Computed values

| Crystal | System | Theory | Remark | Result |
|---|---|---|---|---|
| Sr-doped rock-salt MgO (1 Sr replacing Mg in 16 formula units) | stress-free, space group Im-3m, pseudocubic axes a ≤ b ≤ c, single domain at 0 K and fixed strain | DFT (LDA) | the same calculation in r2SCAN+rVV10 missed its lab check; r2SCAN+rVV10 misses the rise in permittivity seen in real (Be,Mg)O films | average static dielectric constant 12.1; static εr (E ∥ a) 12.1; static dielectric constant along b 12.1; static permittivity parallel to the c axis 12.1 |
| Ga-doped monoclinic ZrO2 (P21/c) with Ga on 6.25% of cation sites and charge-compensating vacancies on 1.56% of O sites | εxx = εyy = -1% referred to the polar phase's (001) plane, this phase's own lowest-energy orientation, one SQS realization, Zr30Ga2O63 | DFT (LDA) | not checked against measurements | tr(ε^S)/3 (static, relative) 19.1; static permittivity normal to the film at fixed strain, with its long axis along the film's normal and its twofold axis in the film's plane 16.4; average high-frequency dielectric constant ε∞ 5.25; minimum principal static dielectric constant (clamped, constant strain) 16.0; intermediate principal clamped static permittivity ε^S 20.2; largest principal static dielectric constant at fixed strain 21.1 |